Relaxed structures from a DFT study of these cases:
- an As vacancy with added H near the interface of Al2O3 on As-terminated GaAs(001)
- an As vacancy near the interface of Al2O3 on As-terminated GaAs(001)

They can include metastable forms and reference structures, such as a clean host or a free molecule. Learned potentials proposed many of the starting structures, and made any amorphous part.

A periodic cell (Al56As55Ga48H5O78, charge +1, net moment 1 μB), relaxed in r2SCAN:
242
Lattice="11.3358 0 0 0 11.3358 0 -0.0883 -0.3394 31.3893" pbc="T T T"
As 9.623 3.447 0.063
As 3.635 3.506 0.277
As 1.14 6.524 0.283
As 7.538 7.3 0.311
As 0.883 0.405 0.383
H 0.075 5.472 0.542
As 10.349 10.021 0.575
As 4.865 10.152 0.736
As 6.579 0.586 0.91
Ga 8.593 5.286 1.404
Ga 11.178 2.536 1.643
Ga 2.729 5.275 1.699
Ga 5.4 2.68 1.752
Ga 0.065 8.072 1.824
Ga 5.911 8.187 1.888
Ga 2.774 11.028 1.89
Ga 8.595 10.953 2.085
As 7.088 3.985 3.004
As 4.255 6.75 3.059
As 9.858 6.693 3.125
As 1.338 3.868 3.167
As 4.145 1.177 3.284
As 9.954 1.175 3.304
As 1.462 9.499 3.259
As 7.162 9.554 3.455
Ga 5.676 5.348 4.503
Ga 8.432 2.599 4.58
Ga 11.294 5.322 4.566
Ga 2.892 8.093 4.625
Ga 0.028 10.992 4.639
Ga 2.74 2.56 4.686
Ga 8.575 8.067 4.718
Ga 5.628 11.062 4.665
As 7.071 1.15 6.03
As 4.255 3.97 6.001
As 9.873 3.958 6.033
As 1.411 6.717 6.012
As 7.055 6.712 6.049
As 4.236 9.59 6.039
As 1.397 1.08 6.084
As 9.96 9.575 6.061
Ga 11.292 2.518 7.439
Ga 5.652 2.556 7.446
Ga 2.837 5.345 7.444
Ga 5.675 8.195 7.439
Ga 8.505 11.032 7.421
Ga 8.484 5.347 7.483
Ga 0.042 8.167 7.456
Ga 2.833 11.006 7.481
As 1.401 3.924 8.85
As 4.247 6.786 8.847
As 4.257 1.117 8.869
As 9.9 1.109 8.87
As 7.068 3.944 8.895
As 9.922 6.784 8.869
As 1.421 9.588 8.896
As 7.09 9.626 8.85
Ga 2.818 2.52 10.275
Ga 8.504 2.537 10.293
Ga 0.004 5.357 10.27
Ga 5.666 5.404 10.275
Ga 2.843 8.168 10.29
Ga 8.502 8.213 10.274
Ga -0.02 11.018 10.278
Ga 5.696 11.057 10.286
As 1.403 1.1 11.691
As 7.111 1.143 11.732
As 4.226 4 11.667
As 9.889 4 11.707
As 1.435 6.74 11.712
As 7.081 6.81 11.711
As 4.277 9.597 11.669
As 9.896 9.619 11.709
Ga 5.703 2.668 13.049
Ga -0.03 2.554 13.057
Ga -0.034 8.142 13.066
Ga 5.702 8.247 13.138
Ga 2.844 10.981 13.056
Ga 2.859 5.358 13.178
Ga 8.507 5.454 13.174
Ga 8.518 11.049 13.168
As 4.327 1.153 14.351
As 1.447 9.492 14.441
As 9.972 1.164 14.521
As 1.385 3.932 14.565
As 7.064 4.039 14.599
As 4.291 6.821 14.618
As 9.94 6.829 14.599
As 7.087 9.624 14.583
Ga 2.59 2.145 15.65
Ga 0.13 10.982 15.834
Ga 5.694 -0.164 15.879
Ga 8.481 2.498 16.015
Ga 11.237 5.285 16.021
As 5.509 5.283 16.135
Ga 2.691 8.093 16.06
Ga 8.536 8.257 16.096
As 3.74 10.194 17.12
As 9.587 10.256 17.088
As 1.901 0.595 17.364
As 9.956 3.774 17.428
Ga 7.035 6.854 17.411
As 6.968 1.182 17.481
H 5.861 2.257 17.531
As 1.404 6.52 17.533
H 0.362 7.59 17.791
Al 8.514 5.259 18.71
Al 10.025 9.8 19.324
H 5.596 6.16 19.51
Al 6.961 8.399 19.489
Al 4.216 10.331 19.474
O 9.63 6.132 19.747
O 8.017 9.952 19.691
O 10.872 8.326 19.969
O 5.165 8.885 20.044
O 5.312 0.313 20.138
O 8.146 4.271 20.224
O 4.937 6.139 20.249
O 2.316 7.59 20.215
O 2.546 10.376 20.153
O 2.688 1.955 20.288
Al 7.186 0.029 20.379
Al 1.433 0.573 20.436
Al 1.2 9.077 20.369
O 0.011 10.651 20.38
O 5.416 3.231 20.463
Al 1.536 5.924 20.499
O 8.197 1.495 20.603
Al 4.395 1.781 20.627
O 0.211 1.95 20.579
O 0.292 4.623 20.578
Al 4.05 7.636 20.629
O 2.774 4.611 20.666
Al 7.187 2.998 20.849
Al 1.469 3.276 20.913
Al 9.852 4.748 20.944
Al 9.609 7.424 20.985
O 7.771 7.802 20.968
Al 4.474 4.653 21.156
Al 9.954 1.641 21.293
O 9.652 3.232 22.086
O 1.09 9.064 22.142
O 7.31 10.762 22.145
O 9.739 6.04 22.203
O 9.652 8.942 22.163
O 1.698 0.581 22.299
O 1.354 6.33 22.343
Al 7.893 9.04 22.271
O 4.36 1.633 22.395
O 3.818 7.698 22.376
Al 10.986 10.149 22.392
O 10.135 0.395 22.506
O 6.954 2.807 22.639
O 1.457 3.415 22.843
O 4.766 4.793 22.819
Al 2.087 7.849 22.928
Al 3.322 0.313 23.022
O 4.151 10.213 22.991
Al 4.879 8.749 23.34
Al 8.542 3.011 23.445
O 6.628 8.478 23.386
Al 1.322 1.797 23.587
Al 5.492 2.317 23.557
Al 1.29 5.067 23.592
Al 7.564 0.137 23.784
Al 9.52 5.895 23.916
O 11.239 10.34 24.191
O 8.628 1.489 24.264
O 6.036 0.784 24.402
O 8.467 4.467 24.381
O 8.785 7.375 24.45
O 2.711 1.076 24.501
Al 10.073 0.38 24.576
O -0.047 1.795 24.638
Al 4.555 5.031 24.552
O 11.098 5.328 24.604
O 2.689 5.594 24.559
O 2.032 8.415 24.611
O 8.675 10.318 24.565
O 4.939 3.276 24.876
Al 6.598 7.615 24.994
O 4.818 8.151 25.002
O 6.264 5.884 25.101
Al 9.097 8.807 25.408
Al 0.761 9.438 25.369
Al 3.39 8.958 25.843
Al 7.495 4.842 25.866
O 4.235 10.522 25.979
Al 5.611 0.253 26.062
Al 2.843 0.481 26.189
Al 2.675 5.981 26.35
O 7.546 8.45 26.326
O 10.72 8.704 26.302
Al -0.023 1.947 26.433
O 4.085 4.962 26.431
Al 10.82 5.063 26.425
O 1.913 10.249 26.37
O 10.299 0.464 26.507
O 9.004 5.585 26.617
Al 4.711 3.331 26.686
O 4.469 1.463 26.814
O 1.712 1.805 26.824
O 6.528 3.762 26.946
O 7.016 -0.027 26.953
O 10.604 3.436 26.954
O 1.09 5.579 26.972
O 3.101 7.619 26.976
Al 7.708 8.345 28.06
Al 11.117 8.642 28.129
Al 10.328 0.266 28.287
O 3.751 3.097 28.406
Al 8.842 5.594 28.409
O 7.423 6.671 28.513
Al 1.745 2.318 28.568
O 9.406 8.567 28.642
Al 6.95 0.079 28.676
Al 4.446 1.346 28.744
O 11.201 1.736 28.694
Al 6.795 3.515 28.727
O 1.025 7.571 28.708
O 0.205 10.302 28.665
O 10.535 5.451 28.762
Al 2.945 7.65 28.774
O 8.465 3.955 28.859
Al 1.028 5.692 28.919
O 5.136 -0.299 28.967
O 6.231 1.871 28.987
O 8.809 -0.032 29.134
O 2.669 0.836 29.064
Al 10.547 3.502 29.101
O 1.073 3.845 29.149
O 2.899 5.843 29.072
O 4.84 7.74 29.285
O 7.108 9.495 29.27
O 5.651 4.807 29.384
O 2.937 9.377 29.381
Al 3.891 4.437 29.624
Al 1.753 10.7 29.578
Al 4.753 9.498 29.741
Al 6.095 6.511 29.758
Al 8.807 9.688 30.003
H 6.864 0.412 30.84

A periodic cell (Al56As55Ga48H5O78, charge +1, net moment 1 μB), relaxed in r2SCAN:
242
Lattice="11.3358 0 0 0 11.3358 0 -0.0883 -0.3394 31.3893" pbc="T T T"
As 9.634 3.44 0.061
As 3.66 3.508 0.262
As 1.163 6.521 0.288
As 7.554 7.287 0.302
As 0.893 0.384 0.389
H 0.097 5.463 0.524
As 10.353 9.997 0.561
As 4.879 10.129 0.741
As 6.591 0.565 0.925
Ga 8.605 5.267 1.398
Ga 11.192 2.501 1.626
Ga 5.413 2.663 1.748
Ga 2.74 5.251 1.702
Ga 0.074 8.051 1.826
Ga 5.929 8.158 1.882
Ga 2.79 11.001 1.888
Ga 8.612 10.919 2.087
As 7.111 3.951 3.006
As 4.279 6.713 3.061
As 9.876 6.658 3.126
As 1.356 3.827 3.163
As 4.165 1.147 3.283
As 9.977 1.14 3.304
As 1.482 9.466 3.259
As 7.182 9.515 3.457
Ga 5.699 5.303 4.503
Ga 8.454 2.554 4.579
Ga 11.314 5.277 4.56
Ga 2.912 8.051 4.621
Ga 0.049 10.951 4.637
Ga 2.759 2.52 4.685
Ga 8.595 8.022 4.719
Ga 5.649 11.02 4.662
As 7.102 1.095 6.032
As 4.285 3.915 6.005
As 9.905 3.903 6.034
As 1.441 6.662 6.01
As 4.266 9.537 6.04
As 1.429 1.027 6.085
As 7.086 6.655 6.053
As 9.99 9.521 6.061
Ga -0.012 2.457 7.438
Ga 5.682 2.493 7.446
Ga 2.868 5.288 7.441
Ga 5.706 8.133 7.436
Ga 8.536 10.969 7.42
Ga 8.516 5.283 7.483
Ga 0.072 8.106 7.453
Ga 2.863 10.946 7.481
As 1.443 3.855 8.848
As 4.289 6.715 8.85
As 4.297 1.044 8.874
As 9.943 1.032 8.871
As 7.112 3.863 8.899
As 9.957 6.715 8.871
As 1.459 9.517 8.899
As 7.128 9.552 8.853
Ga 2.859 2.447 10.274
Ga 8.546 2.445 10.296
Ga 0.041 5.279 10.26
Ga 5.712 5.322 10.269
Ga 2.886 8.096 10.287
Ga 8.539 8.138 10.278
Ga 0.02 10.939 10.284
Ga 5.734 10.973 10.288
As 1.45 1.018 11.694
As 7.165 1.03 11.744
As 4.292 3.904 11.665
As 9.938 3.905 11.701
As 1.48 6.658 11.697
As 7.127 6.72 11.715
As 4.322 9.514 11.681
As 9.936 9.534 11.726
Ga 5.766 2.559 13.048
Ga 0.002 2.449 13.058
Ga 2.914 5.274 13.141
Ga 0.032 8.064 13.058
Ga 5.741 8.144 13.143
Ga 2.895 10.907 13.066
Ga 8.556 5.347 13.16
Ga 8.566 10.943 13.215
As 4.417 1.044 14.371
As 1.48 9.432 14.443
As 1.479 3.813 14.514
As 10 1.085 14.561
As 7.132 3.923 14.597
As 4.315 6.723 14.6
As 10.031 6.69 14.577
As 7.121 9.474 14.642
Ga 2.661 2.04 15.634
Ga 0.154 10.898 15.864
Ga 5.734 11.045 15.943
Ga 0.063 5.152 15.98
Ga 2.739 8.044 16.046
Ga 8.562 2.452 16.09
As 5.56 5.164 16.073
Ga 8.689 8.118 16.094
As 9.599 10.128 17.105
As 3.757 10.124 17.162
As 1.929 0.542 17.359
Ga 6.933 6.767 17.374
As 7.059 1.04 17.534
As 10.166 3.633 17.505
As 1.467 6.479 17.508
H 5.961 2.115 17.674
H 0.389 7.533 17.724
Al 9.139 5.736 18.015
Al 9.989 9.891 19.408
Al 4.2 10.332 19.53
O 9.598 6.14 19.656
Al 6.316 7.486 19.669
H 7.59 5.097 19.875
O 10.82 8.365 19.971
O 5.269 0.371 20.105
O 5.031 8.835 20.087
O 8.369 10.203 20.1
O 2.197 7.612 20.229
O 2.524 10.405 20.19
Al 7.213 0.171 20.296
O 2.651 2.009 20.295
O 5.029 6.323 20.366
Al 1.135 9.129 20.4
O 0.021 10.694 20.378
Al 1.411 0.609 20.491
O 5.368 3.304 20.481
O 7.96 4.481 20.527
O 8.147 1.683 20.582
Al 4.358 1.837 20.638
O 0.185 1.995 20.608
O 0.266 4.669 20.583
Al 1.489 5.967 20.588
O 2.766 4.701 20.688
Al 3.893 7.634 20.711
O 7.676 7.799 20.774
Al 1.456 3.321 20.928
Al 9.823 4.807 20.902
Al 9.517 7.48 20.922
Al 7.076 3.056 20.974
Al 4.49 4.808 21.151
Al 9.912 1.696 21.297
Al 7.796 9.259 21.875
O 9.598 3.305 22.06
O 9.697 6.11 22.138
O 7.165 10.953 22.129
O 9.532 8.942 22.158
O 0.994 9.097 22.174
O 1.685 0.642 22.326
O 4.342 1.683 22.404
O 1.302 6.379 22.392
O 3.709 7.769 22.439
Al 10.862 10.148 22.422
O 10.071 0.426 22.488
O 6.906 2.858 22.725
O 4.747 4.868 22.828
O 1.435 3.466 22.857
Al 3.306 0.369 23.04
Al 2.009 7.914 22.986
O 4.12 10.27 22.985
O 6.64 8.556 23.189
Al 4.891 8.815 23.281
Al 8.525 3.072 23.464
Al 1.307 1.848 23.612
Al 5.445 2.339 23.609
Al 1.279 5.108 23.624
Al 7.526 0.19 23.777
Al 9.494 5.964 23.863
O 11.178 10.376 24.204
O 8.605 1.551 24.27
O 6.009 0.83 24.448
O 8.467 4.54 24.376
O 2.706 1.137 24.521
O 8.717 7.405 24.457
Al 10.025 0.43 24.612
O 11.264 1.835 24.649
Al 4.557 5.103 24.558
O 11.065 5.395 24.584
O 2.671 5.644 24.583
O 8.65 10.409 24.596
O 2.01 8.492 24.651
Al 6.693 7.677 24.838
O 4.887 3.335 24.89
O 4.881 8.237 24.947
O 6.265 5.954 25.064
Al 9.084 8.875 25.373
Al 0.742 9.523 25.396
Al 3.433 8.986 25.812
Al 7.485 4.927 25.861
O 4.213 10.566 26.015
Al 5.599 0.286 26.097
Al 2.829 0.54 26.211
O 7.534 8.52 26.282
O 10.7 8.75 26.296
O 4.09 5.032 26.45
Al 10.795 5.117 26.398
Al 2.665 6.027 26.368
O 1.87 10.348 26.397
O 10.275 0.521 26.528
Al -0.04 1.999 26.45
O 9.001 5.642 26.63
Al 4.697 3.39 26.692
O 4.463 1.512 26.835
O 1.7 1.882 26.825
O 6.524 3.826 26.937
O 7.004 0.014 26.989
O 10.591 3.497 26.957
O 1.062 5.635 26.967
O 3.115 7.671 26.964
Al 7.685 8.4 28.01
Al 11.098 8.684 28.119
Al 10.311 0.312 28.304
O 3.731 3.15 28.41
Al 8.836 5.656 28.419
O 7.408 6.727 28.492
Al 1.738 2.375 28.567
O 9.385 8.601 28.625
Al 6.94 0.133 28.706
O 11.187 1.787 28.694
Al 6.792 3.57 28.717
O 1.018 7.623 28.702
O 0.182 10.342 28.673
Al 4.437 1.402 28.759
O 10.522 5.505 28.806
Al 2.942 7.7 28.762
O 8.458 4.013 28.872
Al 1.012 5.742 28.914
O 5.13 -0.238 29.01
O 6.225 1.93 28.998
O 2.652 0.884 29.057
Al 10.535 3.558 29.101
O 2.886 5.89 29.056
O 8.798 -0.001 29.162
O 1.062 3.896 29.152
O 4.831 7.776 29.286
O 7.088 9.52 29.264
O 5.64 4.856 29.377
O 2.941 9.423 29.374
Al 3.884 4.489 29.62
Al 1.748 10.737 29.555
Al 6.094 6.556 29.74
Al 4.759 9.534 29.738
Al 8.789 9.701 29.991
H 6.885 0.392 30.857

A periodic cell (Al56As55Ga48H5O78), relaxed in r2SCAN:
242
Lattice="11.3358 0 0 0 11.3358 0 -0.0883 -0.3394 31.3893" pbc="T T T"
As 9.575 3.434 0.201
As 3.64 3.542 0.272
As 1.159 6.559 0.307
As 7.529 7.304 0.333
As 0.866 0.401 0.395
H 0.09 5.502 0.527
As 10.313 10.021 0.553
As 4.852 10.145 0.733
As 6.561 0.584 0.929
Ga 8.55 5.303 1.477
Ga 11.18 2.498 1.713
Ga 2.719 5.272 1.723
Ga 5.377 2.679 1.764
Ga 0.041 8.069 1.842
Ga 5.89 8.173 1.895
Ga 2.759 11.009 1.898
Ga 8.574 10.932 2.093
As 7.064 3.956 3.05
As 4.246 6.728 3.089
As 1.34 3.846 3.197
As 9.849 6.682 3.162
As 9.936 1.129 3.345
As 4.132 1.154 3.298
As 1.446 9.48 3.277
As 7.144 9.528 3.469
Ga 5.652 5.312 4.542
Ga 8.414 2.554 4.617
Ga 11.278 5.284 4.597
Ga 2.869 8.058 4.649
Ga 2.728 2.519 4.716
Ga 8.548 8.038 4.748
Ga 0.01 10.947 4.677
Ga 5.61 11.025 4.686
As 4.242 3.919 6.037
As 1.401 6.668 6.042
As 1.389 1.031 6.112
As 7.058 1.095 6.065
As 9.865 3.905 6.064
As 7.042 6.664 6.078
As 4.225 9.542 6.065
As 9.946 9.522 6.096
Ga 5.637 2.494 7.482
Ga 11.281 2.454 7.476
Ga 2.82 5.285 7.483
Ga 8.467 5.286 7.512
Ga 0.022 8.103 7.492
Ga 5.656 8.133 7.473
Ga 2.817 10.946 7.512
Ga 8.489 10.966 7.463
As 4.248 1.043 8.9
As 9.897 1.03 8.905
As 1.395 3.85 8.886
As 7.063 3.871 8.924
As 4.24 6.713 8.885
As 9.907 6.708 8.9
As 1.411 9.516 8.923
As 7.081 9.544 8.888
Ga 2.814 2.438 10.318
Ga 8.492 2.45 10.325
Ga -0.018 5.27 10.302
Ga 5.66 5.318 10.316
Ga 2.826 8.091 10.326
Ga 8.487 8.12 10.324
Ga -0.03 10.925 10.326
Ga 5.679 10.968 10.32
As 1.403 1.006 11.73
As 4.237 3.897 11.708
As 9.88 3.9 11.739
As 1.416 6.649 11.728
As 4.267 9.503 11.706
As 7.108 1.037 11.751
As 7.076 6.702 11.763
As 9.894 9.511 11.756
Ga 11.294 2.448 13.096
Ga 5.719 2.548 13.093
Ga 11.29 8.015 13.127
Ga 2.841 10.884 13.111
Ga 2.844 5.268 13.184
Ga 8.499 5.325 13.235
Ga 5.682 8.14 13.184
Ga 8.496 10.935 13.205
As 4.347 1.043 14.41
As 9.959 1.045 14.547
As 1.433 9.388 14.482
As 1.396 3.827 14.573
As 4.267 6.685 14.633
As 7.091 9.494 14.619
As 7.072 3.885 14.663
As 9.931 6.688 14.663
Ga 2.587 2.044 15.678
Ga 0.086 10.861 15.88
Ga 5.689 11.011 15.934
Ga 8.558 2.379 16.118
As 5.463 5.11 16.132
Ga 11.234 5.106 16.066
Ga 2.724 8.012 16.087
Ga 8.464 8.064 16.17
As 9.562 10.056 17.115
As 3.736 10.083 17.176
As 1.869 0.502 17.382
Ga 6.951 6.625 17.398
As 7.041 0.973 17.545
As 10.156 3.495 17.558
As 1.382 6.442 17.554
H 5.949 2.057 17.711
H 0.332 7.538 17.708
Al 8.503 5.053 18.479
H 10.462 6.443 19.001
Al 10.03 9.844 19.383
O 9.71 6.138 19.538
Al 4.26 10.275 19.527
Al 6.383 7.398 19.639
O 10.871 8.3 19.989
O 5.311 0.331 20.078
O 5.104 8.807 20.131
O 8.422 10.16 20.124
O 2.724 1.996 20.222
O 8.232 4.371 20.198
O 2.303 7.609 20.22
O 2.578 10.37 20.17
Al 7.264 0.151 20.252
Al 1.488 0.575 20.429
O 5.475 3.285 20.397
Al 1.211 9.1 20.385
O 0.07 10.639 20.37
O 0.339 4.646 20.529
Al 1.582 5.948 20.476
O 5.107 6.283 20.473
O 8.24 1.636 20.559
Al 4.44 1.822 20.557
O 0.258 1.958 20.6
O 2.847 4.67 20.648
Al 3.982 7.608 20.749
Al 7.236 3.106 20.821
O 7.741 7.751 20.766
Al 1.532 3.291 20.87
Al 9.913 4.698 20.894
Al 9.542 7.481 20.956
Al 4.568 4.729 21.118
Al 9.976 1.653 21.273
Al 7.827 9.258 21.836
O 9.723 3.264 22.076
O 9.71 6.052 22.066
O 7.18 10.943 22.096
O 9.565 8.905 22.163
O 1.05 9.062 22.158
O 1.798 0.619 22.268
O 4.4 1.733 22.327
O 1.369 6.354 22.316
Al 10.912 10.102 22.373
O 10.123 0.375 22.458
O 3.772 7.721 22.48
O 7.007 2.965 22.595
O 1.498 3.457 22.802
O 4.795 4.539 22.838
Al 3.43 0.413 23.017
Al 2.056 7.879 22.967
O 4.16 10.266 22.951
O 6.677 8.539 23.166
Al 4.936 8.824 23.274
Al 5.44 2.643 23.437
Al 8.575 3.082 23.419
Al 1.372 1.823 23.512
Al 1.33 5.097 23.548
Al 7.487 0.235 23.731
Al 9.526 5.971 23.805
O 8.631 1.552 24.197
O 11.159 10.291 24.172
O 5.996 0.966 24.348
O 8.516 4.55 24.352
O 8.762 7.404 24.426
Al 10.029 0.393 24.489
O 2.756 1.179 24.479
O -0.023 1.743 24.507
O 11.12 5.447 24.493
O 2.719 5.633 24.535
O 8.625 10.424 24.547
Al 4.584 5.085 24.576
O 2.037 8.456 24.636
Al 6.727 7.687 24.82
O 4.978 3.358 24.948
O 4.924 8.259 24.949
O 6.294 5.951 25.014
Al 9.119 8.9 25.32
Al 0.767 9.496 25.366
Al 7.531 4.934 25.839
Al 3.459 9.02 25.788
O 4.238 10.613 25.933
Al 5.594 0.391 25.984
Al 2.845 0.56 26.162
Al -0.025 1.993 26.264
Al 10.833 5.109 26.282
Al 2.672 6.057 26.332
O 7.585 8.512 26.26
O 10.72 8.758 26.286
O 1.907 10.342 26.34
O 4.1 5.068 26.444
O 10.3 0.537 26.47
O 9.052 5.648 26.625
Al 4.731 3.428 26.723
O 10.623 3.481 26.667
O 4.439 1.539 26.817
O 1.662 1.846 26.815
O 6.971 0.074 26.914
O 1.062 5.654 26.942
O 3.126 7.697 26.946
O 6.568 3.888 26.965
Al 7.725 8.396 27.991
Al 11.113 8.73 28.1
Al 10.301 0.383 28.247
O 3.807 3.193 28.4
Al 8.876 5.628 28.407
O 7.456 6.727 28.503
Al 6.922 0.16 28.63
Al 1.605 2.349 28.554
O 9.409 8.639 28.618
O 0.186 10.403 28.643
Al 4.422 1.433 28.729
Al 6.814 3.587 28.737
O 1.014 7.64 28.682
Al 2.943 7.717 28.745
O 11.107 1.868 28.756
O 8.494 3.998 28.915
O 10.533 5.471 28.905
Al 1.013 5.748 28.887
O 5.118 -0.214 28.989
O 6.233 1.943 28.975
O 2.883 5.908 29.049
O 8.783 0.046 29.095
O 2.623 0.931 29.064
O 1.069 3.904 29.191
O 7.1 9.543 29.212
O 4.84 7.797 29.275
Al 10.526 3.592 29.386
O 5.662 4.88 29.399
O 2.933 9.446 29.357
Al 3.896 4.51 29.62
Al 1.743 10.766 29.557
Al 6.116 6.582 29.739
Al 4.754 9.558 29.721
Al 8.795 9.767 29.942
H 6.856 0.404 30.861

A periodic cell (Al56As55Ga48H5O78), relaxed in r2SCAN:
242
Lattice="11.3358 0 0 0 11.3358 0 -0.0883 -0.3394 31.3893" pbc="T T T"
As 9.633 3.455 0.05
As 3.655 3.521 0.254
As 1.148 6.529 0.274
As 7.542 7.292 0.307
As 0.889 0.393 0.38
H 0.08 5.473 0.505
As 10.344 10.01 0.556
As 4.867 10.139 0.728
As 6.578 0.575 0.916
Ga 8.587 5.27 1.404
Ga 11.175 2.513 1.631
Ga 2.723 5.26 1.697
Ga 5.396 2.669 1.752
Ga 0.059 8.054 1.824
Ga 5.908 8.165 1.881
Ga 2.774 11.005 1.889
Ga 8.593 10.929 2.084
As 7.09 3.957 3.012
As 4.253 6.724 3.062
As 9.857 6.666 3.127
As 1.337 3.839 3.162
As 9.954 1.149 3.303
As 4.145 1.153 3.285
As 1.46 9.473 3.26
As 7.16 9.525 3.454
Ga 5.671 5.312 4.512
Ga 8.429 2.559 4.593
Ga 11.291 5.285 4.572
Ga 2.885 8.057 4.634
Ga 0.021 10.958 4.647
Ga 2.735 2.527 4.692
Ga 8.568 8.033 4.724
Ga 5.625 11.026 4.674
As 7.072 1.103 6.046
As 4.254 3.926 6.012
As 9.876 3.913 6.044
As 1.411 6.67 6.023
As 4.237 9.545 6.05
As 1.397 1.038 6.09
As 7.054 6.668 6.055
As 9.958 9.531 6.07
Ga 8.502 10.973 7.447
Ga 5.647 2.503 7.464
Ga 11.292 2.463 7.46
Ga 2.834 5.293 7.466
Ga 8.479 5.296 7.495
Ga 0.034 8.114 7.474
Ga 5.67 8.138 7.458
Ga 2.826 10.956 7.495
As 9.906 1.043 8.891
As 4.254 1.055 8.885
As 1.404 3.861 8.872
As 7.07 3.886 8.908
As 4.25 6.724 8.871
As 9.915 6.722 8.885
As 1.419 9.53 8.91
As 7.089 9.554 8.874
Ga 2.821 2.45 10.31
Ga 8.502 2.47 10.311
Ga -0.007 5.286 10.291
Ga 5.668 5.331 10.308
Ga 2.836 8.106 10.313
Ga 8.496 8.135 10.316
Ga -0.021 10.941 10.317
Ga 5.684 10.981 10.307
As 1.408 1.021 11.728
As 7.112 1.059 11.731
As 4.24 3.915 11.7
As 9.888 3.92 11.73
As 1.426 6.669 11.717
As 4.27 9.521 11.7
As 9.899 9.532 11.748
As 7.084 6.718 11.758
Ga -0.037 2.472 13.096
Ga 5.724 2.564 13.082
Ga -0.037 8.037 13.117
Ga 2.84 10.895 13.116
Ga 2.849 5.288 13.183
Ga 8.511 5.347 13.236
Ga 5.687 8.158 13.177
Ga 8.501 10.97 13.192
As 4.347 1.067 14.407
As 1.427 9.403 14.495
As 9.953 1.079 14.55
As 1.388 3.862 14.576
As 4.271 6.712 14.632
As 7.09 9.535 14.6
As 7.083 3.893 14.655
As 9.948 6.717 14.66
Ga 2.584 2.076 15.666
Ga 0.08 10.898 15.884
Ga 5.68 11.03 15.936
As 5.483 5.128 16.113
Ga 11.227 5.131 16.097
Ga 2.7 8.002 16.107
Ga 8.49 8.135 16.138
Ga 8.566 2.416 16.15
As 9.542 10.129 17.132
As 3.711 10.109 17.161
Ga 7.047 6.617 17.316
As 1.858 0.547 17.378
As 7.031 0.978 17.559
As 10.131 3.551 17.59
As 1.369 6.452 17.581
H 5.932 2.051 17.753
H 0.316 7.521 17.783
Al 8.609 5.216 18.61
Al 6.203 7.452 19.416
Al 10.003 9.842 19.396
Al 4.209 10.316 19.503
O 9.686 6.142 19.71
O 10.914 8.356 19.967
O 5.281 0.336 20.1
O 5.039 8.828 20.086
O 8.314 10.026 20.123
Al 7.232 0.125 20.22
O 8.155 4.352 20.237
O 2.258 7.625 20.231
O 2.539 10.408 20.183
O 2.694 2 20.275
O 5.431 3.286 20.427
Al 1.516 5.95 20.423
O 5.051 6.315 20.352
Al 1.199 9.129 20.395
O 0.014 10.68 20.418
Al 1.441 0.606 20.454
O 8.218 1.597 20.562
Al 4.409 1.829 20.596
O 0.229 1.977 20.617
O 0.305 4.635 20.589
O 2.806 4.688 20.636
Al 3.932 7.622 20.737
Al 7.193 3.07 20.834
O 7.593 7.646 20.849
Al 1.502 3.312 20.906
Al 9.858 4.752 20.917
Al 9.719 7.42 20.939
Al 4.533 4.772 21.087
Al 9.952 1.672 21.285
H 7.324 6.956 21.478
Al 7.842 9.286 21.86
O 9.678 3.267 22.091
O 9.57 8.89 22.119
O 7.192 10.947 22.118
O 9.685 6.066 22.175
O 1.04 9.084 22.171
O 1.726 0.627 22.306
O 1.314 6.368 22.328
O 4.375 1.7 22.368
Al 10.912 10.14 22.377
O 10.087 0.401 22.495
O 3.755 7.746 22.464
O 6.966 2.885 22.622
O 1.488 3.46 22.84
O 4.793 4.81 22.78
Al 3.356 0.384 23.012
Al 2.037 7.875 22.964
O 4.161 10.276 22.981
O 6.677 8.515 23.15
Al 4.928 8.821 23.27
Al 8.548 3.064 23.429
Al 5.494 2.407 23.523
Al 1.344 1.843 23.573
Al 1.3 5.108 23.565
Al 7.54 0.208 23.751
Al 9.521 5.942 23.9
O 11.182 10.334 24.18
O 8.624 1.553 24.256
O 6.029 0.877 24.402
O 8.478 4.52 24.368
Al 10.048 0.419 24.547
O 2.741 1.148 24.495
Al 4.579 5.097 24.508
O 2.701 5.658 24.526
O 8.745 7.404 24.452
O -0.038 1.813 24.607
O 11.103 5.386 24.584
O 2.039 8.466 24.634
O 8.655 10.404 24.563
Al 6.724 7.683 24.838
O 4.949 3.348 24.862
O 4.932 8.268 24.944
O 6.286 5.958 25.032
Al 9.116 8.885 25.353
Al 0.77 9.503 25.366
Al 7.494 4.916 25.837
Al 3.458 9.005 25.79
Al 5.619 0.324 26.047
O 4.241 10.587 25.989
Al 2.851 0.544 26.178
Al 2.689 6.044 26.312
O 7.57 8.526 26.273
O 10.727 8.746 26.284
Al -0.018 1.992 26.394
O 4.1 5.034 26.405
Al 10.831 5.113 26.404
O 1.903 10.339 26.354
O 10.302 0.519 26.498
O 9.015 5.634 26.6
Al 4.718 3.4 26.663
O 4.477 1.53 26.809
O 1.712 1.871 26.807
O 10.621 3.483 26.932
O 6.537 3.838 26.93
O 1.106 5.634 26.946
O 3.147 7.676 26.94
O 7.013 0.04 26.953
Al 7.714 8.406 28.002
Al 11.122 8.691 28.102
Al 10.334 0.322 28.273
O 3.754 3.161 28.392
Al 8.853 5.654 28.386
Al 1.741 2.371 28.549
O 7.434 6.733 28.484
O 9.412 8.612 28.616
Al 6.954 0.141 28.671
Al 4.452 1.411 28.732
O 11.206 1.788 28.7
Al 6.807 3.577 28.707
O 10.548 5.505 28.741
O 1.042 7.625 28.677
Al 2.966 7.705 28.738
O 0.206 10.35 28.651
O 8.478 4.016 28.85
Al 1.043 5.745 28.892
O 5.146 -0.232 28.986
O 2.669 0.891 29.045
O 6.242 1.935 28.98
O 8.816 0.017 29.126
Al 10.553 3.554 29.088
O 1.08 3.901 29.134
O 2.911 5.9 29.059
O 7.115 9.536 29.241
O 4.854 7.791 29.263
O 5.659 4.863 29.366
O 2.953 9.43 29.352
Al 1.762 10.747 29.55
Al 3.902 4.492 29.612
Al 6.111 6.566 29.73
Al 4.767 9.547 29.723
Al 8.813 9.729 29.968
H 6.874 0.401 30.848
